1. P_S in free-standing monolayer GaS: r2SCAN+rVV10 (remark: a lower bound, as the guest's own compounds aren't counted; not checked against measurements) formation energy when neutral (Ga-rich, with P from black P) 0.63 eV, formation energy when neutral (S-rich, with P from black P) 2.09 eV
2. Na_In in free-standing monolayer InSe: rev-vdW-DF2 (remark: the same atoms are lower as another defect; a lower bound, as the guest's own compounds aren't counted; not checked against measurements) formation energy when neutral (In-rich, with Na from bcc Na) 0.71 eV, formation energy when neutral (Se-rich, with Na from bcc Na) -0.18 eV
3. Ge_Sn in free-standing monolayer 1T-SnS$_{2}$: r2SCAN+rVV10 (remark: a lower bound, as the guest's own compounds aren't counted; not checked against measurements) formation energy when neutral (Sn-rich, with Ge from diamond-structure Ge) 0.90 eV, formation energy when neutral (S-rich, with Ge from diamond-structure Ge) -0.48 eV
4. V-for-W substitution in freestanding monolayer 2H-WS$_{2}$: r2SCAN+rVV10 (remark: not checked against measurements) formation energy when neutral (from bcc V and bcc W) -0.05 eV
5. Cr_Zr in free-standing monolayer 1T-ZrS$_{2}$: rev-vdW-DF2 (remark: depends on the cell's size; a lower bound, as the guest's own compounds aren't counted; not checked against measurements) formation energy when neutral (Zr-rich, with Cr from bcc Cr) 3.91 eV, formation energy when neutral (S-rich, with Cr from bcc Cr) -0.79 eV
6. freestanding monolayer 2H-WSe$_{2}$ with CH at the Se site: r2SCAN+rVV10 (remark: depends on the cell's size; not checked against measurements) formation energy when neutral (from graphite, H2 gas and solid Se) 2.05 eV
7. H_Se in free-standing monolayer 2H-MoSe$_{2}$: DFT-HSE06 (remark: a lower bound, as the guest's own compounds aren't counted; not checked against measurements) formation energy when neutral (Mo-rich, with H from H2 gas) 1.21 eV, formation energy when neutral (Se-rich, with H from H2 gas) 2.37 eV
8. Sn_Ge substitutional impurity in free-standing monolayer GeS with a puckered honeycomb lattice: r2SCAN+rVV10 (remark: a lower bound, as the guest's own compounds aren't counted; not checked against measurements) formation energy when neutral (Ge-rich, with Sn from α-Sn) -0.39 eV, formation energy when neutral (S-rich, with Sn from α-Sn) -0.72 eV
9. P_Se in free-standing monolayer 1T-ZrSe$_{2}$: DFT-HSE06 (remark: depends on the cell's size; a lower bound, as the guest's own compounds aren't counted; not checked against measurements) formation energy when neutral (Zr-rich, with P from black P) 0.06 eV, formation energy when neutral (Se-rich, with P from black P) 2.41 eV
10. Au on N's site in free-standing monolayer h-BN: rev-vdW-DF2 (remark: a lower bound, as the guest's own compounds aren't counted; not checked against measurements) formation energy when neutral (B-rich, with Au from fcc Au) 4.99 eV, formation energy when neutral (N-rich, with Au from fcc Au) 7.54 eV
11. Nb_W in free-standing monolayer 2H-WTe$_{2}$: r2SCAN+rVV10 (remark: depends on the cell's size; not checked against measurements) formation energy when neutral (from bcc Nb and bcc W) -1.27 eV
12. Sn_Mo in free-standing monolayer 2H-MoS$_{2}$: r2SCAN+rVV10 (remark: a lower bound, as the guest's own compounds aren't counted; not checked against measurements) formation energy when neutral (Mo-rich, with Sn from α-Sn) 5.26 eV, formation energy when neutral (S-rich, with Sn from α-Sn) 2.49 eV
13. O on an outer site of S in free-standing monolayer TiS3: rev-vdW-DF2 (remark: a lower bound, as the guest's own compounds aren't counted; not checked against measurements) formation energy when neutral (Ti-rich, with O from O2 gas) -2.75 eV, formation energy when neutral (S-rich, with O from O2 gas) -1.37 eV
14. Ni_Hf in free-standing monolayer 1T-HfS$_{2}$: r2SCAN+rVV10 (remark: a lower bound, as the guest's own compounds aren't counted; not checked against measurements) formation energy when neutral (Hf-rich, with Ni from fcc Ni) 5.67 eV, formation energy when neutral (S-rich, with Ni from fcc Ni) 0.46 eV
15. Se site substituted by OH in free-standing 2D 1T-HfSe$_{2}$: DFT-HSE06 (remark: depends on the cell's size; a lower bound, as the guest's own compounds aren't counted; not checked against measurements) formation energy when neutral (Hf-rich, with O from O2 gas and H from H2 gas) -3.85 eV, formation energy when neutral (Se-rich, with O from O2 gas and H from H2 gas) -1.53 eV
16. O substituting for an inner N atom in freestanding single-layer WSi$_{2}$N$_{4}$: r2SCAN+rVV10 (remark: not checked against measurements) formation energy when neutral (from O2 gas and N2 gas) -0.14 eV
17. N_Te in free-standing monolayer 2H-MoTe$_{2}$: DFT-HSE06 (remark: a lower bound, as the guest's own compounds aren't counted; not checked against measurements) formation energy when neutral (Mo-rich, with N from N2 gas) 0.77 eV, formation energy when neutral (Te-rich, with N from N2 gas) 1.27 eV
18. single-atom H adsorbate on free-standing puckered GeSe monolayer: rev-vdW-DF2 (remark: a carrier spreads over the cell; its spin or shape changed in this method; not checked against measurements) formation energy when neutral (from H2 gas) 0.99 eV
19. single-atom Au adsorbate on free-standing puckered SnS monolayer: r2SCAN+rVV10 (remark: not checked against measurements) formation energy when neutral (from fcc Au) 1.91 eV
20. vacancy on an inner site of N in free-standing monolayer MoSi2N4: rev-vdW-DF2 (remark: not checked against measurements) formation energy when neutral (from N2 gas) 4.22 eV
21. Cd_Sn in free-standing monolayer 1T-SnSe$_{2}$: DFT-HSE06 (remark: a lower bound, as the guest's own compounds aren't counted; not checked against measurements) formation energy when neutral (Sn-rich, with Cd from hcp Cd) 1.18 eV, formation energy when neutral (Se-rich, with Cd from hcp Cd) -0.04 eV
22. OH on Se's site in free-standing monolayer PdSe2 (pentagonal): r2SCAN+rVV10 (remark: a lower bound, as the guest's own compounds aren't counted; not checked against measurements) formation energy when neutral (Se-rich, with O from O2 gas and H from H2 gas) -0.48 eV, formation energy when neutral (Pd-rich, with O from O2 gas and H from H2 gas) -0.74 eV